First-principles data

Formula & Space group & Theory & Calculated band gap [eV] \\
\hline
Mg16Ge16Sb31N & P2 & HSEsol & 0.63 \\